DFT results

Q: What does r²SCAN give for a BiGa₄Sb₃(010) slab (Pmn2₁)?
A: The ionization energy is 4.41 eV.

In the lab, MoO3 (Pnma) shows an ionisation energy of 9.5 eV.
Task: estimate the r²SCAN result for the (001) surface of beta′-MoO3 (P21/c).
Answer: ionization energy 8.03 eV

Q: What does r²SCAN+rVV10 give for the (100) surface of CsTl3Sn4TeS5 (P21)?
A: The ionization energy is 4.67 eV.

Q: What does r²SCAN give for the (101̄) face of HBO₂ (metaboric acid) (P2₁)?
A: The ionization energy is 8.51 eV.

Q: What does r²SCAN+rVV10 give for a W₂HgSmO₈(011) slab (P1̄) (remark: 4f levels left out)?
A: The ionization energy is 7.74 eV.

Task: estimate the r²SCAN+rVV10 result for a GeSiB₅(010) slab (Cm).
Answer: ionization energy 4.92 eV

Task: estimate the r²SCAN result for the (110) face of MgB₂O₄ (magnesium metaborate) (I4̄).
Answer: ionization energy 7.54 eV

Task: estimate the r²SCAN result for an Al₆NdLa₅O₁₈(101̄4) slab (P321) (remark: 4f levels left out).
Answer: ionization energy 6.44 eV